Calculated properties

## Nb1 Pt5 Zn1 (No. 123)
r2SCAN results
lightness in the CIE L*a*b* color space: 82
a*: -2
b* value: -5
chroma in the CIE L*a*b* colour space: 5